DFT results

Mo(110), with half a layer of O in threefold hollows (2×1), surface Mo atom (bonded to O and 10 Mo, and to Cl of the adsorbate; 1.1 Å below the adsorbate-free surface's top heavy atom) beside reacted AlMe2Cl (split into CH3AlCl (on Mo and O) and CH3 (on Mo)), coverage 0.89 per nm² / r2SCAN ΔSCF on r2SCAN+rVV10 geometries (remark: its lab check passed, but had no case like this; other products may be lower) / Mo 3d5/2 binding energy (referenced to the Fermi level, calibrated to one measured line) 227.90 eV / Mo 3d5/2 chemical shift referenced to the substrate's own Mo 3d5/2 line 0.01 eV / initial-state contribution to the Mo 3d5/2 core-level shift relative to the substrate peak 0.19 eV / final-state contribution to the Mo 3d5/2 core-level shift relative to the substrate peak -0.18 eV